| Compound | Case | Functional | Remark | Trap energy ET − EV for the +2/+1 transition, with respect to the a-InGaZnO4 valence band [eV] |
|---|---|---|---|---|
| C on O's site with added H near the interface of amorphous SiO2 on amorphous InGaZnO4 (model 2) | 1.7 Å into the amorphous SiO2 from interface 1 | DFT-r2SCAN | one site in one model; a metastable level in HSE06; the passivant doesn't stay bonded at the defect; its depth differs with its charge; the same calculation in HSE06 missed its lab check | 0.20 |